First-principles data

Task: estimate the optB88-vdW//rev-vdW-DF2 result for CH3C(C)C(CC)CHCHCC adsorbed on Ru(0001) (remark: the same calculation in rev-vdW-DF2 missed its lab check).
Answer: formation energy referenced to gas-phase CH$_4$ and H$_2$ 10.66 eV

Task: estimate the HSE06 result for fluorine interstitial defect in a-In-Zn-O, In/Zn = 1/2 (at a site where it rests at charge -1 as a fluoride ion, with F bonded to In at 2.16 Å, In at 2.23 Å, Fermi level at the conduction band minimum, against ½F2) (remark: a learned potential made the glass; not checked against measurements; one site in one model).
Answer: E$_{form}$, charge state -1 -3.05 eV

Q: What does r2SCAN give for N on O's site in amorphous Ga-Zn oxide (Ga:Zn = 1:2) (at an O site originally bonded to Zn at 1.90 Å, Zn at 1.92 Å, Zn at 1.95 Å, Zn at 2.04 Å, Fermi level at the conduction band minimum, against ½N2 and ½O2) (remark: a learned potential made the glass; not checked against measurements, and a related check on crystals missed; a single hole may be bound too weakly; one site in one model)?
A: The E$_{form}$, charge state 0 is 4.66 eV.

Task: estimate the r²SCAN+rVV10//rev-vdW-DF2 result for Al(CH3)F adsorbed on Al-terminated Al3Ta(110) (remark: the same calculation in rev-vdW-DF2 missed its lab check).
Answer: formation energy taking Al(s), CH$_4$(g), HF(g) and H$_2$(g) as the reference states -1.83 eV

Q: What does rev-vdW-DF2 give for CH$_3$CO(ads) on W(110) (remark: this method missed its lab check)?
A: The formation energy referenced to gas-phase CH$_4$, H$_2$O and H$_2$ is 0.37 eV.

Q: What does RPBE//rev-vdW-DF2 give for cyclo[C(CHCH3)CCHCHCH] adsorbed on Ni/Si-terminated NiSi(111) (remark: the same calculation in rev-vdW-DF2 missed its lab check)?
A: The formation energy referenced to gas-phase CH$_4$ and H$_2$ is 8.40 eV.

Q: What does RPBE//rev-vdW-DF2 give for Ir(211) with adsorbed cyclo-CH$_2$CH$_2$CH$_2$CHCHCH (remark: the same calculation in rev-vdW-DF2 missed its lab check)?
A: The formation energy referenced to gas-phase CH$_4$ and H$_2$ is 5.00 eV.

Task: estimate the optB88-vdW//rev-vdW-DF2 result for Si(CH3)(OC(CF3)(CHC(CF3)(O))) adsorbed on Cu(111) (remark: the same calculation in rev-vdW-DF2 missed its lab check).
Answer: formation energy relative to CH$_4$(g), SiH$_4$(g), H$_2$O(g), HF(g) and H$_2$(g) 8.54 eV

Q: What does optB88-vdW//rev-vdW-DF2 give for dmap adsorbed on Al/Ni-terminated NiAl(110) (dmap: 1-dimethylamino-2-propoxide) (remark: the same calculation in rev-vdW-DF2 missed its lab check)?
A: The formation energy referenced to gas-phase CH$_4$, H$_2$O, NH$_3$ and H$_2$ is 2.74 eV.

Q: What does r²SCAN+rVV10//rev-vdW-DF2 give for adsorbed C$_2$H$_5$ on Al-terminated θ-CuAl$_2$(001) (remark: the same calculation in rev-vdW-DF2 missed its lab check)?
A: The formation energy referenced to gas-phase CH$_4$ and H$_2$ is 1.01 eV.

Q: What does HISS give for oxygen vacancy near the a-Al$_2$O$_3$/a-SiO$_2$ interface (1.7 Å into the amorphous SiO2 from interface 1, at a site bonded to 2 Si, Fermi level at the VBM of amorphous Al2O3, against O2 molecules) (remark: one site in one model; not checked against measurements)?
A: The E$_{form}$(q = +1) is 2.20 eV and the E$_{form}$(q = 0) is 5.27 eV.

Q: What does HSE06 (relaxed in HSE06) give for interstitial Cl in amorphous In-Ga-Zn-O with an In:Ga:Zn atomic ratio of 2:1:2 (mean over sites, Fermi level at the conduction band minimum, against ½Cl2) (remark: a learned potential made the glass; not checked against measurements)?
A: The E$_{form}$, charge state -1 is -0.64 eV.

Task: estimate the r2SCAN result for substitutional F on the O site in amorphous In-Zn-O (In:Zn = 1:5) (at an O site originally bonded to Zn at 1.95 Å, Zn at 1.96 Å, Zn at 1.96 Å, Zn at 2.01 Å, Fermi level at the conduction band minimum, against ½F2 and ½O2) (remark: a learned potential made the glass; not checked against measurements; one site in one model).
Answer: E$_{form}$, charge state +1 -1.06 eV

Task: estimate the rev-vdW-DF2 result for COOH adsorbed on Rh(211) (remark: this method missed its lab check).
Answer: formation energy referenced to gas-phase H$_2$O, CH$_4$ and H$_2$ 0.97 eV

Task: estimate the DD-PBE0 result for F interstitial in low-density amorphous InGaZnO$_4$ (5.24 g/cm³) (at a site where it rests at charge -1 as a fluoride ion, with F bonded to Ga at 1.85 Å, Zn at 2.17 Å, Fermi level at the conduction band minimum, against ½F2) (remark: a learned potential made the glass; not checked against measurements; one site in one model).
Answer: E$_{form}$, charge state -1 -4.20 eV

Q: What does rev-vdW-DF2 give for H adsorbed on the Si-terminated (112) surface of tetragonal MoSi$_2$ with 14.5 preadsorbed F atoms per nm² (1.24 nm² cell) (remark: this method missed its lab check on clean surfaces; the surface itself rearranges; the layer has a lower arrangement that the search missed; may include a further rebuilding of the surface)?
A: The reaction energy of formation from gaseous H$_2$ is -0.25 eV and the change in adsorption energy relative to the clean surface (positive = weaker binding) is 0.27 eV.